r2SCAN + transition-state theory with r2SCAN vibrations gives ReAl<sub>6</sub> (Cmcm) (0.2 at.% excess Re) (remark: this method missed its lab check on diffusion in compounds; a lower path may exist) an activation energy for net-transport (non-tracer) diffusion of Re along the c axis at 300 °C of 2.75 eV, a log10 D_Re (cm²/s) at 100 °C, ∥ c, net transport, not tracer of -38.8, a log10 D_Re (cm²/s) at 300 °C, ∥ c, net transport, not tracer of -25.9, a log10 D_Re (cm²/s) at 400 °C, ∥ c, net transport, not tracer of -22.3, an Arrhenius pre-exponential term for net Re transport diffusivity along [001], not tracer diffusivity of 0.02 cm²/s and an activation volume for net-transport (non-tracer) diffusion of Re along the c axis of -0.39 atomic volumes.